We ran DD-PBE0 on HSE06 geometries on O$_\text{i}$ in InGaZnO$_4$ (IGZO) in P2/m, monoclinic (Ga and Zn ordered in rows, charge -1, spin 1/2, about Cs symmetry, nucleus: In with 7 O at 2.17 to 2.36 Å, 3.94 Å from the atom with the most spin) (remark: this charge is never the stable one; the state is in doubt) and found that its ¹¹⁵In nuclear quadrupole coupling constant is 183 MHz and its integrated spin magnetization in the atom's Voronoi volume is -0.001 electrons. We ran r2SCAN on HSE06 geometries on Al$_\text{In}$ in cubic indium oxide (charge +1, spin 1/2, on the In site with 6 O at a mean 2.19 Å, about C2 symmetry, nucleus: In with 6 O at 2.13 to 2.25 Å, 4.21 Å from the atom with the most spin, mean of 2 alike) and found that its ¹¹⁵In nuclear quadrupole coupling constant is -97.5 MHz and its integrated spin magnetization in the atom's Voronoi volume is 0.000 electrons.